DFT results

| Crystal | Space group | Case | Method | Remark | Result |
|---|---|---|---|---|---|
| K3AuTe | Cmcm | - | r²SCAN | - | energy of formation -0.83 eV/atom |
| Nb2AsO6F | Imma | (010) surface plane | r²SCAN | perhaps lowered by a distortion | surface energy 0.06 J/m2 |
| HfNbInC | P-3m1 | - | r²SCAN | - | volume 16.7 Å³/atom |
| Heusler Co2NbAl | Fm-3m | - | r2SCAN, from the optical spectrum | - | plasma energy of the free electrons 3.04 eV |
| Ag5Cr2F12 | C2/m | - | r2SCAN with the gap of HSE06, with independent particles | - | film's extinction coefficient k at 193 nm 0.25; film's refractive index n at 193 nm 1.64 |
| Zn2SnSiP4 | I-4 | - | HSE06 | - | theoretical band gap 1.95 eV |
| Ta6Mo5Co | Immm | (011) surface plane | r²SCAN | - | surface energy 3.19 J/m2 |
| In2BiTe | R-3m | - | r2SCAN+rVV10, for the best-conducting or the mean polarisation | above a zero of ε1 at 1.25 eV that is too damped to count | energy of the lowest plasmon for the best-conducting or the mean polarisation 13.63 eV |
| Th5GeAs4 | Immm | - | r²SCAN | - | volume 27.4 Å³/atom |
| HfTi4N4 | I4/m | - | r²SCAN | - | width of the hyperbolic range of photon energy 0.00 eV; chroma C* 10; lightness L* 85; redness a* -4; yellowness b* 10; least plasma energy over polarisations 3.99 eV |
| Ga2C4As2N2H16S7 | C2/c | - | r2SCAN+rVV10 | - | theoretical band gap 3.07 eV |
| Sn2SiTe6 | C2/c | - | r2SCAN+rVV10 | - | net moment 0.00 μB/atom |
| Bi2ZnB2O7 | Pba2 | - | Boltzmann equation in r2SCAN | - | share of the lattice thermal conductivity that is tunnelling between modes at 300 K by the Boltzmann equation in r2SCAN 31.58 %; mean width of the phonons, as a share of their frequency, in r2SCAN at 300 K 4.0 % |
| PdSbSe | P213 | - | PBEsol | - | net moment 0.00 μB/atom |
| Cu2Al2SeS3 | C2 | - | a fit to the RPA's screening (on r2SCAN's bands) | - | inverse range of the screening 1.27 Å⁻¹ |
| monoclinic Cd3TeO6 | - | - | HSE06, of the electrons alone, at long wavelengths | - | birefringence 0.027; refractive index 2.031 |
| 2H-CuAlO2 | P63/mmc | - | HSE06 | - | theoretical least direct gap 3.94 eV |
| Y3Si4 | Cmcm | - | r2SCAN+rVV10 | - | net moment 0.00 μB/atom |
| Sr3Ga2As4 | C2/c | carriers: electrons | PBEsol, with HSE06's band energies | - | size of the Seebeck coefficient with 10¹⁸ electrons per cm³, by that model 390 μV/K; electrons' density-of-states mass on HSE06's bands 0.60 mₑ |
| Y4TeS2 | R-3m | - | r2SCAN+rVV10 | - | density 5.11 g/cm³; energy above competing phases 39 meV/atom; cohesive energy 5.47 eV/atom; states at Fermi level 0.33 per eV per atom |
| Mn3Cr(PO4)4 | P-1 | temperature: 300 | Boltzmann equation in r2SCAN+U | - | mean width of the phonons, as a share of their frequency, at 300 K by the Boltzmann equation in r2SCAN+U 2.39 %; share of the lattice thermal conductivity that is tunnelling between modes at 300 K by the Boltzmann equation in r2SCAN+U 12.02 % |
| Ni2FeO4 | Fd-3m | - | r²SCAN | - | volume 9.8 Å³/atom |
| Hg4In5Te | C2/m | - | r2SCAN+rVV10, from the optical spectrum | - | plasma energy of the free electrons 6.25 eV |
| Ta5S2 | I4/mmm | - | r²SCAN | - | width of the hyperbolic range of photon energy 0.00 eV; chroma C* 7; lightness L* 78; redness a* -2; yellowness b* 7; least plasma energy over polarisations 3.14 eV |